Calculated properties

Calculations on a surface Ir atom (bonded to 9 Ir, and to N of the adsorbate; 0.1 Å above the adsorbate-free surface's top heavy atom) beside intact adsorbed tBuNH2 on uncovered (111) face of iridium (adsorbed at a surface density of 0.98 × 10¹⁴ per cm²) with r²SCAN ΔSCF on r²SCAN+rVV10 geometries (remark: its lab check passed, but had no case like this) yield an EB(Ir 4f7/2) (EF = 0, calibrated to one experimental line) of 60.67 eV, an Ir 4f7/2 core-level shift with respect to the substrate line of -0.14 eV, an Ir 4f7/2 core-level shift excluding final-state screening, relative to the same line of the substrate of -0.23 eV and a final-state contribution to the Ir 4f7/2 core-level shift relative to the substrate peak of 0.09 eV.